First-principles data

- Mg2Pd2Al (C2/c): r²SCAN palladium 4d occupation number per atom 9.5, centroid of the occupied Pd 4d PDOS (E_F = 0) -3.53 eV, aluminum 3p occupation number per atom 2.7, centroid of the occupied Al 3p PDOS (E_F = 0) -3.12 eV
- PdPt3Sn4Sr2 (P-4m2): r²SCAN atomic volume 23 Å^3/atom
- Au2O4Zn (I4_1/a): r²SCAN calculated smallest same-k valence-to-conduction gap with SOC 1.66 eV
- Se6Y5 (C2/m): r2SCAN+rVV10 bare conduction-electron plasma energy E_p 4.24 eV, lowest principal unscreened plasma frequency 3.80 eV, lowest bulk plasmon energy 1.97 eV, optical transparency window width ΔE above the plasmon 0.88 eV, −ε_1/ε_2 at 633 nm 0.06, percentage of solar radiation absorbed by an opaque slab 53 %
- Sr2Ni3PdSb4 (P-4m2): r²SCAN ħω_p 3.97 eV, Fermi velocity v_F (rms) 4.71 ×10⁵ m/s, ρλ 16.0 ×10⁻¹⁶ Ω m², lowest free-carrier plasma energy 2.96 eV, maximum plasma frequency 4.38 eV, ρλ product along the best axis 13.4 ×10⁻¹⁶ Ω m²
- NbPdAu2 (P4/mmm): r²SCAN D(E_F) with spin-orbit interaction 0.48 per eV per atom
- CeMgSn2 (I-42m): r²SCAN magnitude of the Ce spin magnetic moment with spin-orbit coupling 0.92 μ_B, spin contribution to the total magnetic moment with SOC 0.95 μB per formula unit
- Sc2Pt2InGa3 (Cm): r²SCAN electric field gradient V_zz at In 3.41 ×10²¹ V/m², asymmetry parameter η of the In EFG tensor 0.91, In quadrupolar coupling constant C_Q (absolute value) 63.7 MHz, highest NQR transition frequency for In 9.86 MHz